ordered Pb3SnSe1.5Te2.5 (Amm2) by GFN1-xTB (tight binding) → lowest optical-branch frequency at the BZ center (negative for an imaginary mode) -55.22 cm^-1
GeSi3 (R3m) by SevenNet-0 (machine-learned potential) → lowest optical-branch frequency at the BZ center (negative for an imaginary mode) 117.4 cm^-1